Computed values

[transition-state theory on r2SCAN+rVV10 (no better than guessing on published processes)] bare Ru(0001) versus α-cristobalite SiO2(101) with 4.9 Si-H per nm², initial uptake of (1-ethyl-1,4-cyclohexadiene)(ethylbenzene)ruthenium with no inhibitor, 10 Pa precursor partial pressure (remark: this method missed its lab check on sticking probabilities; first steps on ideal surfaces, not a film's selectivity; the limits are for a further step that takes 1 s or no time; this approach missed its lab check on selectivity; uptake on H-terminated cristobalite is rough; uptake on Ru(0001) may be too high): lower limit of log10 of the uptake rate on Ru(0001) over that on H-terminated cristobalite at 150 °C = 14.6, lower limit of log10 of the uptake rate on Ru(0001) over that on H-terminated cristobalite at 250 °C = 12.7, upper limit of log10[r(Ru(0001))/r(H-terminated cristobalite)] at 150 °C = 15.9, upper limit of log10[r(Ru(0001))/r(H-terminated cristobalite)] at 250 °C = 13.7